Computed values

| compound | symmetry | system | theory | result |
|---|---|---|---|---|
| thortveitite-type lutetium pyrosilicate | - | temperature: 300 | r2SCAN meta-GGA | τ$_{4ph}$⁻¹/τ$_{tot}$⁻¹ for heat-carrying modes (r2SCAN-BTE, T = 300 K) 11 %; κ-weighted median phonon MFP (r2SCAN, BTE, 300 K) 71.4 nm |
| tetragonal zirconium silicate | I4$_{1}$/amd | temperature: 300, grain: 20 | r2SCAN meta-GGA | τ$_{4ph}$⁻¹/τ$_{tot}$⁻¹ for heat-carrying modes (r2SCAN-BTE, T = 300 K) 4 %; κ-weighted median phonon MFP (r2SCAN, BTE, 300 K) 54.5 nm |
| Be2PtSe3 | P-4m2 | temperature: 300 | r2SCAN meta-GGA | τ$_{4ph}$⁻¹/τ$_{tot}$⁻¹ for heat-carrying modes (r2SCAN-BTE, T = 300 K) 6 %; κ-weighted median phonon MFP (r2SCAN, BTE, 300 K) 114.9 nm |
| trigonal lithium thorium copper phosphide LiThCuP$_{2}$ | P$\bar{3}$m1 | temperature: 300 | r2SCAN meta-GGA | τ$_{4ph}$⁻¹/τ$_{tot}$⁻¹ for heat-carrying modes (r2SCAN-BTE, T = 300 K) 23 %; κ-weighted median phonon MFP (r2SCAN, BTE, 300 K) 22.4 nm |
| alphaII-vanadyl phosphate | - | temperature: 300 | r2SCAN+rVV10 | τ$_{4ph}$⁻¹/τ$_{tot}$⁻¹ for heat-carrying modes (r2SCAN-BTE, T = 300 K) 14 %; κ-weighted median phonon MFP (r2SCAN, BTE, 300 K) 13.0 nm |
| cubic tantalum iron arsenide TaFeAs | F$\bar{4}$3m | temperature: 300 | r2SCAN meta-GGA | τ$_{4ph}$⁻¹/τ$_{tot}$⁻¹ for heat-carrying modes (r2SCAN-BTE, T = 300 K) 2 %; κ-weighted median phonon MFP (r2SCAN, BTE, 300 K) 88.6 nm |
| tetragonal Th$_{2}$COCl$_{2}$ | P$\bar{4}$m2 | temperature: 300 | r2SCAN meta-GGA | τ$_{4ph}$⁻¹/τ$_{tot}$⁻¹ for heat-carrying modes (r2SCAN-BTE, T = 300 K) 11 %; κ-weighted median phonon MFP (r2SCAN, BTE, 300 K) 12.0 nm |
| IrSb2 | P21/c | - | r2SCAN meta-GGA | τ$_{4ph}$⁻¹/τ$_{tot}$⁻¹ for heat-carrying modes (r2SCAN-BTE, T = 300 K) 4 % |
| RbCdSb | P213 | temperature: 300 | r2SCAN meta-GGA | τ$_{4ph}$⁻¹/τ$_{tot}$⁻¹ for heat-carrying modes (r2SCAN-BTE, T = 300 K) 8 %; κ-weighted median phonon MFP (r2SCAN, BTE, 300 K) 18.4 nm |
| monoclinic IrTeI | C2/m | temperature: 300 | r2SCAN+rVV10 | τ$_{4ph}$⁻¹/τ$_{tot}$⁻¹ for heat-carrying modes (r2SCAN-BTE, T = 300 K) 5 %; κ-weighted median phonon MFP (r2SCAN, BTE, 300 K) 49.9 nm |
| orthorhombic IrSbS | Pmn2$_{1}$ | temperature: 300 | r2SCAN meta-GGA | τ$_{4ph}$⁻¹/τ$_{tot}$⁻¹ for heat-carrying modes (r2SCAN-BTE, T = 300 K) 3 %; κ-weighted median phonon MFP (r2SCAN, BTE, 300 K) 128.3 nm |
| monoclinic sodium mercury titanium oxide Na$_{2}$HgTiO$_{4}$ | P2/c | temperature: 300 | r2SCAN meta-GGA | τ$_{4ph}$⁻¹/τ$_{tot}$⁻¹ for heat-carrying modes (r2SCAN-BTE, T = 300 K) 7 %; κ-weighted median phonon MFP (r2SCAN, BTE, 300 K) 19.6 nm |
| monoclinic Ba$_{3}$ReN$_{4}$I | P2$_{1}$/m | temperature: 300 | r2SCAN+rVV10 | τ$_{4ph}$⁻¹/τ$_{tot}$⁻¹ for heat-carrying modes (r2SCAN-BTE, T = 300 K) 12 %; κ-weighted median phonon MFP (r2SCAN, BTE, 300 K) 13.9 nm |
| rhombohedral RhBO$_{3}$ | R$\bar{3}$c | temperature: 300 | r2SCAN meta-GGA | τ$_{4ph}$⁻¹/τ$_{tot}$⁻¹ for heat-carrying modes (r2SCAN-BTE, T = 300 K) 3 %; κ-weighted median phonon MFP (r2SCAN, BTE, 300 K) 153.9 nm |
| orthorhombic lead zirconium sulfide PbZrS$_{3}$ | Pnma | temperature: 300 | r2SCAN meta-GGA | τ$_{4ph}$⁻¹/τ$_{tot}$⁻¹ for heat-carrying modes (r2SCAN-BTE, T = 300 K) 23 %; κ-weighted median phonon MFP (r2SCAN, BTE, 300 K) 3.0 nm |
| rhombohedral potassium copper phosphide K$_{3}$Cu$_{3}$P$_{2}$ | R$\bar{3}$m | temperature: 300 | r2SCAN+rVV10 | τ$_{4ph}$⁻¹/τ$_{tot}$⁻¹ for heat-carrying modes (r2SCAN-BTE, T = 300 K) 24 %; κ-weighted median phonon MFP (r2SCAN, BTE, 300 K) 12.0 nm |